First-principles data

InB5Al2N8 (I-4m2) / GGA-PBE / calculated smallest direct gap 3.132 eV
L10 TiRh, -3% (110) biaxial strain, out-of-plane dimension fixed / GGA-PBEsol / density of states within about 0.2 eV of the Fermi level 1.193 states/eV per atom / mean Fermi velocity 3.708 10⁵ m/s
trigonal Cu2GaAlO4 (P-3m1), under biaxial strain of +1.2% in the (0001) plane / GGA-PBEsol / lattice constant a 2.947 Å / lattice constant c 11.32 Å / density 5.617 g/cm³ / mean distance to the nearest neighbour 1.877 Å / shortest distance from Cu to its first shell of neighbours 1.846 Å / longest distance from Cu to its first shell of neighbours 1.851 Å
monoclinic Y3Sc4N7 (C2/m), -3.6% (001) biaxial strain, out-of-plane dimension fixed / GGA-PBE / mean distance to the nearest neighbour 2.236 Å / shortest distance from Y to its first shell of neighbours 2.309 Å / longest distance from Y to its first shell of neighbours 2.396 Å
orthorhombic AsSI (Pnma), +2% (001) biaxial strain, out-of-plane dimension fixed / r2SCAN+D3(BJ) / mean distance to the nearest neighbour 2.483 Å / shortest distance from As to its first shell of neighbours 2.257 Å / longest distance from As to its first shell of neighbours 2.575 Å
hexagonal GaN (P-6m2) / revPBE (remark: doubtful: it includes the strain energy of another functional's geometry) / energy relative to the wurtzite structure 950.4 meV/atom
trigonal Zr3Mo2AlN6 (P3m1) / SevenNet-l3i5 (machine-learned potential) / elastic constant C11 358.8 GPa / elastic constant C12 183.8 GPa / elastic constant C13 190.4 GPa / elastic constant C33 503.3 GPa / elastic constant C44 -84.32 GPa
Ag2CuIn (P3m1) / GGA-PBE / density 9.101 g/cm³ / mean distance to the nearest neighbour 2.798 Å / lattice constant a 3.011 Å / lattice constant c 9.156 Å / mean distance from the In site to its 12 nearest neighbours 2.965 Å
SnSi2O6 (C222) / r²SCAN / calculated smallest direct gap 4.011 eV
tetragonal ReRh (P4/mmm), -1% [110] uniaxial strain / DFT-LDA / density of states within about 0.2 eV of the Fermi level 0.947 states/eV per atom / mean Fermi velocity 5.143 10⁵ m/s
BN, isolated sheet, in-plane strain: +1%, biaxial / Tersoff (force field) (remark: without LO-TO splitting) / highest zone-center phonon 1603 cm-1
trigonal Si2GeSn (P3m1), under biaxial strain of +2% in the (0001) plane / r²SCAN / volume 25.0 Å³/atom